| Formula | Symmetry | System | Theory | Remark | Result | experiment |
|---|---|---|---|---|---|---|
| AuAg₃TeSe | R3 | under biaxial strain of +1.6% in the (0001) plane | hybrid DFT (HSE06) | - | calculated smallest direct gap 1.565 eV; energy relative to the unstrained cell 3.022 meV/atom; mean in-plane stress, positive in tension 1.182 GPa | - |
| AgLaSrSe₃ | Cmcm | - | hybrid DFT (HSE06) | - | volume 27.8 Å³ per atom | - |
| In₂Pt₂Sr | I4/mmm | - | PET-OMat-S (machine-learned potential) | - | lowest optical phonon at the zone centre (negative if imaginary) 73.12 cm⁻¹ | - |
| AgRu | Pmma | - | PBEsol+DMFT | - | calculated band gap 0.00 eV | - |
| CsICl₂ | R3̄m | - | DFT-PBEsol | - | static permittivity 9.0 | - |
| Ga₂RaBr₆ | R3 | - | rev-vdW-DF2 | - | hole mass (harmonic mean over directions) 2.362 m_e | - |
| SnIrTiLi | F4̄3m | lattice parameters set to LiHfIrSn values | DFT-PBEsol | without LO-TO splitting | top optical phonon 370 cm⁻¹ | - |
| NiAuIrTa | I4̄m2 | - | DFT-PBEsol | - | elastic Debye temperature 341.5 K | - |
| MgSrC₂O₆ | R3̄ | +2% equibiaxial strain in (0001), other strain components zero | DFT-PBEsol | - | energy relative to the unstrained cell 6.877 meV/atom; mean in-plane stress, positive in tension 4.597 GPa | - |
| Tl₂Se | P3̄m1 | - | r2SCAN+SOC | - | density of states within about 0.2 eV of the Fermi level 0.061 states/eV per atom | - |
| AlInGaBAs4 | Pm | at 1.5 GPa | hybrid DFT (HSE06) | - | calculated band gap 0.95 eV | - |
| In₂Ba | Imma | under biaxial strain of -0.75% in the (001) plane | hybrid DFT (HSE06) | without LO-TO splitting | top optical phonon 143 cm⁻¹ | - |
| AlW₄Ge | I422 | - | DFT (r2SCAN) | - | energy of formation 0.21 eV per atom | - |
| PbPtSe | Pca2₁ | - | DFT (r2SCAN) | - | energy of formation -0.45 eV per atom | - |
| OsSbS | P2₁/c | lattice parameters set to FeSbS values | hybrid DFT (HSE06) | - | calculated band gap 2.14 eV | unstrained OsSbS (P21/c): band gap 1.2 eV (thermal gap, from data above 700 K, resistivity vs temperature) |
| ordered In₀.₅Al₀.₅N | R3̄m | at 3 GPa | DFT (r2SCAN) | - | volume 10.3 Å³ per atom | - |